1. tetragonal (P42/nmc) Hf0.5Zr0.5O2 with W on 12.5% of the cation sites and compensating vacancies on 6.25% of the cation sites, stress-free, one quasi-random Zr14Hf12W4O64 cell: r²SCAN+rVV10 (remark: the tetragonal cell is distorted, and is tetragonal only on average) mean Born charge of tungsten 6.60 e, mean Born charge of hafnium 5.33 e, mean Born charge of zirconium 5.39 e, mean Born charge of oxygen -2.59 e